Within PBEsol, SiGe (P63mc) is found to have a calculated band gap of 0.42 eV. In the lab, Si0.5Ge0.5 (alloy, amorphous) shows an optical gap of 1.45 eV (film, hydrogenated a-Si,Ge:H, about 50 at.% Ge, glow discharge, Tauc plot).